Sr5Cd4Al (P4/mmm) by GGA-PBEsol => formation enthalpy -0.26 eV atom⁻¹
Nb2S2SeTe (P3m1) by PBE+D3(BJ) => formation enthalpy -0.88 eV atom⁻¹
PbGeSiO6 (P2) by GGA-PBE => formation enthalpy -1.59 eV atom⁻¹
chromium gallium oxide (CrGa$_2$O$_4$) (Fd$\bar{3}$m, No. 227) by GGA-PBEsol (remark: not the ground state; doubtful: it includes the strain energy of another functional's geometry) => formation enthalpy -1.67 eV atom⁻¹